First-principles data

According to r2SCAN, for the best-conducting or the mean polarisation, NaCl-type ThGe (remark: above a zero of ε1 at 0.21 eV that is too damped to count) has an energy of the lowest plasmon for the best-conducting or the mean polarisation of 11.40 eV.
At the r2SCAN+D4 level, Bi(TeO<sub>3</sub>)F (P2<sub>1</sub>/c) shows a static dielectric constant of 25.
At the DFT-LDA level, VCuBe4 (P-3m1) shows a volume of 9 Å³/atom.
According to r2SCAN meta-GGA, ordered Rb0.5Li1.5S (C2/m, No. 12) has a magnetic moment of 0.0 μB/atom.